Q: What does transition-state theory on r²SCAN+rVV10 give for the reaction Co(CO)3(NO) → Co(CO)2(NO)* + CO* at a full inhibitor layer of butanethiol (bound by BuSH → C4H9S* + ½ H2; 6.1 per nm²), less one molecule per cell, on pristine Cu(111) (1.48 nm² cell, gas at 10 Pa) (remark: not checked against measurements; from a constrained structure, not a true saddle; the inhibitors move aside, over an unknown barrier; the top may be a constrained point on the way into the layer; with estimated vibrations)?
A: The log10 A (s⁻¹), reaction from the adsorbed state, 250 °C is 12.1 and the base-10 logarithm of the unimolecular rate constant from the adsorbed state in s⁻¹ at 250 °C is -1.6.

Q: What does transition-state theory on r²SCAN+rVV10 give for the reaction MoCl5 → MoCl4* + Cl* (opening one of the surface's Si-Si bonds) on Si(110), with one H on each top Si atom (1.25 nm² cell, gas at 10 Pa) (remark: this method missed its lab check on sticking probabilities; a higher saddle may lie on the way; a spin crossing wasn't calculated; other bonds change too; with estimated vibrations)?
A: The log10 A (s⁻¹), reaction from the adsorbed state, 250 °C is 12.2 and the base-10 logarithm of the unimolecular rate constant from the adsorbed state in s⁻¹ at 250 °C is -0.5.

Task: estimate the transition-state theory on r²SCAN+rVV10 result for the reaction Si-H* + Hf(NEtMe)4 → Si-NEtMe* + HfH(NEtMe)3 (Hf(NEtMe)4 = tetrakis(ethylmethylamido)hafnium) on 4H-SiC(0001):H (one Si–H bond per topmost Si) (1.56 nm² cell, gas at 10 Pa) (remark: this method missed its lab check on sticking probabilities; a lower path may exist; on the hexagonally stacked one of this polytype's two terraces; with estimated vibrations).
Answer: log10 A (s⁻¹), reaction from the adsorbed state, 250 °C 10.1 and base-10 logarithm of the unimolecular rate constant from the adsorbed state in s⁻¹ at 250 °C -15.7

Q: What does transition-state theory on r²SCAN+rVV10 give for the reaction F* + MoOCl4 → MoOFCl4* (bound by one of its O in the place of that F) on non-crystalline SiO2 with an areal fluorine density of 4.1 atoms nm⁻² (1.45 nm² cell, gas at 10 Pa) (remark: this method missed its lab check on sticking probabilities; one patch of a glass that a learned potential made; the slab has a lower form; with estimated vibrations)?
A: The log10 A (s⁻¹), reaction from the adsorbed state, 250 °C is 12.1 and the base-10 logarithm of the unimolecular rate constant from the adsorbed state in s⁻¹ at 250 °C is -1.6.